SCAN predicts that CSi3 in #51 has a density of electronic states g(E) within roughly 0.2 eV on either side of the Fermi level of 0.138 states/eV per atom.
PBEsol+D3 gives Cd5Ga3 in #47 (remark: doubtful) a density of electronic states g(E) within roughly 0.2 eV on either side of the Fermi level of 0.345 states/eV per atom.
LAK predicts that MoN3Ti2 in #71 (at 8 GPa) has a density of electronic states g(E) within roughly 0.2 eV on either side of the Fermi level of 0.396 states/eV per atom.
LDA predicts that GaTi2 in #194 has a density of electronic states g(E) within roughly 0.2 eV on either side of the Fermi level of 1.167 states/eV per atom.
LDA (VWN) gives PtSe4Ta in #12 (at 4 GPa) a density of electronic states g(E) within roughly 0.2 eV on either side of the Fermi level of 0.573 states/eV per atom.
r2SCAN predicts that AuInSeTe in #160 has a density of electronic states g(E) within roughly 0.2 eV on either side of the Fermi level of 0.201 states/eV per atom and a ⟨vF⟩ of 4.409 10⁵ m/s.
BLYP predicts that Al7Ni in #187 ((0001) biaxial strain, ε = +2.25%) has a density of electronic states g(E) within roughly 0.2 eV on either side of the Fermi level of 0.406 states/eV per atom, a strain energy per atom of 4.452 meV/atom and an average in-plane normal stress (+ tensile, − compressive) of 1.659 GPa.
rev-vdW-DF2 gives MnPTe3 in #12 ((001) plane strained biaxially by -3%, remaining dimensions unchanged) a density of electronic states g(E) within roughly 0.2 eV on either side of the Fermi level of 0.491 states/eV per atom, a maximum spin magnetic moment on a single atom of 2.172 μB, a strain energy per atom of 13.94 meV/atom and an average in-plane normal stress (+ tensile, − compressive) of -2.986 GPa.
r2SCAN predicts that AlCZr2 MAX phase in #194 has a density of electronic states g(E) within roughly 0.2 eV on either side of the Fermi level of 0.296 states/eV per atom.
vdW-DF gives Cu2CdHfO4 in P-3m1 a density of electronic states g(E) within roughly 0.2 eV on either side of the Fermi level of 0.432 states/eV per atom, a degree of spin polarisation around EF of -0.89 % and a maximum spin magnetic moment on a single atom of 0.159 μB.
r²SCAN+D4 gives InCuH2O2 in C2 (at 12 GPa) a density of electronic states g(E) within roughly 0.2 eV on either side of the Fermi level of 0.096 states/eV per atom.
PBE predicts that Cl2Cu2GeP2 in #42 has a density of electronic states g(E) within roughly 0.2 eV on either side of the Fermi level of 0.370 states/eV per atom.
WC gives BP in #225 a density of electronic states g(E) within roughly 0.2 eV on either side of the Fermi level of 0.375 states/eV per atom, a ⟨vF⟩ of 10.94 10⁵ m/s and an energy difference ΔE with respect to the wurtzite phase of 1003 meV/atom.
PBE gives AgAl2Cu in #8 a density of electronic states g(E) within roughly 0.2 eV on either side of the Fermi level of 0.335 states/eV per atom, a ⟨vF⟩ of 9.408 10⁵ m/s, a Drude plasma energy ħω_p averaged over directions of 8.228 eV and a direction-averaged ρλ of 8.261 10⁻¹⁶ Ω m².
r2SCAN predicts that PtNiSi in F-43m (at 10 GPa) has a density of electronic states g(E) within roughly 0.2 eV on either side of the Fermi level of 0.546 states/eV per atom and a ⟨vF⟩ of 7.364 10⁵ m/s.
PBE gives CoNiSi2 in #123 (in the IrCoSi2 lattice) a density of electronic states g(E) within roughly 0.2 eV on either side of the Fermi level of 0.665 states/eV per atom and a ⟨vF⟩ of 3.602 10⁵ m/s.
rev-vdW-DF2 predicts that an ultrathin sheet of PtSe (in the PtTe lattice) has a density of electronic states g(E) within roughly 0.2 eV on either side of the Fermi level of 0.762 states/eV per atom.
PBEsol+SOC gives body-centered cubic Li a density of electronic states g(E) within roughly 0.2 eV on either side of the Fermi level of 0.480 states/eV per atom and a ⟨vF⟩ of 8.350 10⁵ m/s.
r2SCAN predicts that Cl6Cs2W in #225 (in the Rb2WCl6 lattice) has a density of electronic states g(E) within roughly 0.2 eV on either side of the Fermi level of 1.278 states/eV per atom, a Hill shear modulus of 10.07 GPa, a polycrystalline Young's modulus (Hill) of 26.37 GPa, a c11 of 31.95 GPa, a c12 of 18.68 GPa and a c44 of 13.31 GPa.
PBEsol gives Co2CuNi in #25 a density of electronic states g(E) within roughly 0.2 eV on either side of the Fermi level of 1.099 states/eV per atom, a ⟨vF⟩ of 2.528 10⁵ m/s, a degree of spin polarisation around EF of -68.97 % and a maximum spin magnetic moment on a single atom of 1.776 μB.
WC predicts that Co3Ge2SiTa3 in #174 has a density of electronic states g(E) within roughly 0.2 eV on either side of the Fermi level of 0.752 states/eV per atom.
PBEsol gives CuNiPdSn in #216 (at 5 GPa) a density of electronic states g(E) within roughly 0.2 eV on either side of the Fermi level of 0.474 states/eV per atom and a ⟨vF⟩ of 7.353 10⁵ m/s.
PBE+D3(BJ) gives Hg2IP in #160 (ε_[11-20] = +1.2%, uniaxial) (remark: doubtful) a density of electronic states g(E) within roughly 0.2 eV on either side of the Fermi level of 0.049 states/eV per atom.
PBEsol gives Al6TaTi in #187 a density of electronic states g(E) within roughly 0.2 eV on either side of the Fermi level of 0.603 states/eV per atom.